Simulation summary

Compound; Space group; Case; Theory; Remark; Result
Li4La3Ge4; Immm; r2SCAN structure, axes a < b < c; hybrid DFT (HSE06); -; "ballistic conductance per area (across the (001) plane) 0.174 ×10¹⁵ S/m²; ballistic conductance per area (across the (100) plane) 0.266 ×10¹⁵ S/m²; ballistic conductance per area (across the (010) plane) 0.135 ×10¹⁵ S/m²; ballistic conductance per area (across the (110) plane) 0.246 ×10¹⁵ S/m²; ballistic conductance per area (across the (101) plane) 0.263 ×10¹⁵ S/m²; ballistic conductance per area (across the (011) plane) 0.164 ×10¹⁵ S/m²"
4H-silicon carbide; -; Cl-on-C substitution, at the h site of C, total magnetic moment 1 μ_B for q = +2 and 0 μ_B for q = +1; DFT (r2SCAN); "the spin is unsure; such energies were too low in their lab check"; "vertical emission energy if radiative (electron capture at charge +2) 0.55 eV; vertical photoionization energy (electron release from charge +1) 1.22 eV; vertical emission energy if radiative (hole capture at charge +1) 1.39 eV; vertical photoionization energy (hole release from charge +2) 2.05 eV"
monoclinic ordered Hf₀.₅Zr₀.₅O₂; P2₁; C-on-O substitution, chemically ordered alloy, host site 2a with 2 Zr/2 Hf/4 O coordination, d_avg = 2.38 Å, in the growth limit that most favors the defect, μ_C = 0 eV and μ_O = -4.62 eV vs. the elements; r2SCAN with HSE06 band edges; not checked against measurements; "formation energy with Fermi level at valence band top (charge +4) -6.75 eV; formation energy with Fermi level at valence band top (charge +3) -4.08 eV; formation energy with Fermi level at valence band top (charge +2) -1.21 eV; formation energy with Fermi level at valence band top (charge +1) 1.49 eV; formation energy with Fermi level at valence band top (charge -1) 7.36 eV; formation energy with Fermi level at valence band top (charge -2) 10.32 eV"
RuO₄ on α-quartz SiO₂(0001) with 9.7 geminal silanols per nm²; -; associative (non-dissociative) adsorption at 0.70 nm⁻²; ωB97M-V//r2SCAN+rVV10; the same calculation in r2SCAN+rVV10 missed its lab check; adsorption energy (negative if bound) -0.37 eV
CH₂NH adsorbate on IrSi(011) with Si termination, indexed with axes b < a < c; -; -; RPBE//rev-vdW-DF2; the same calculation in rev-vdW-DF2 missed its lab check; "adsorption energy (negative if bound) -0.96 eV; formation energy (against CH4(g), NH3(g) and H2(g)) 1.49 eV"
monoclinic ZrO2; P21/c; Be migration by the interstitial mechanism, path: the lowest for long-range travel along one line, charge +2; hybrid DFT (HSE06); not checked against measurements; "migration barrier 0.57 eV; migration volume (positive if pressure raises the barrier) 2.7 Å³; slope of the migration barrier with tensile biaxial strain in the (001) plane 6 meV/%; slope of the migration barrier with tensile strain under uniaxial stress along [100] -33 meV/%"
the gas-phase dissociative ionization e⁻ + ZnCl(StBu) → Zn(StBu)⁺ + Cl + 2 e⁻; -; -; PBE0-D3(BJ)//ωB97X-D3(BJ); not checked against measurements; thermochemical threshold energy at 0 K 11.94 eV
gas-phase reaction RuH2(CO)4 → Ru(CO)4 + H2; -; -; ωB97M-V//PBE0-D3(BJ); not checked against measurements; "reaction enthalpy at 298 K 118.8 kJ/mol; Gibbs energy of reaction at 298 K and 1 bar 81 kJ/mol; Gibbs energy of reaction at 500 K and 1 bar 56 kJ/mol; Gibbs energy of reaction at 700 K and 1 bar 30 kJ/mol"
cubic AlSb (aluminum antimonide); F4̄3m; Te-on-Sb substitution; r2SCAN+rVV10 with HSE06 band edges; "a charge may not be stable; a further charge may be stable; this method missed its lab check"; "highest stable charge 1 e; lowest stable charge -1 e"
amorphous indium gallium zinc oxide with an atomic ratio of In:Ga:Zn = 1:2:1; -; "interstitial H (charge 0; as H on metal; nearest metals Zn at 1.8 Å, Ga at 2.2 Å, In at 3.2 Å, In at 3.3 Å and Ga at 3.3 Å)"; LAK on r2SCAN geometries; "not checked against measurements; a learned potential made the glass; the structure isn't a minimum in HSE06; this form is never the stable one in HSE06"; "standard deviation of the whole ESR pattern from In, Ga and H hyperfine splittings 18.7 mT; standard deviation of the whole ESR pattern from In, Ga and H hyperfine splittings (without the nucleus that adds most) 6.9 mT; participation ratio of the spin (as a share of a cell of about 170 atoms) 0.026"
InGaZnO₄ (amorphous, low density, 4.75 g/cm³); -; "O atom (neighbours Zn at 1.90 Å (which has 3 O), In at 2.09 Å (6 O), Zn at 2.10 Å (4 O), In at 2.47 Å (5 O); 3.44 Å from the defect) at an O vacancy (charge +1; the missing O was bonded to 1 In and 3 Zn; nearest metals In at 2.1 Å, Zn at 2.1 Å, Zn at 2.4 Å, Zn at 3.0 Å and Zn at 3.1 Å)"; HSE06 on r2SCAN geometries; "a learned potential made the glass; it may ionize in a larger cell; this form is never the stable one in HSE06"; "net s spin on the atom (in its PAW sphere) 0.007 electrons; net p spin on the atom (in its PAW sphere) 0.040 electrons"
Ru(acac)(CO)* on the Ru(101̄1) surface; -; acac: acetylacetonate; rev-vdW-DF2; -; Ru-C bond length within the adsorbate 1.95 Å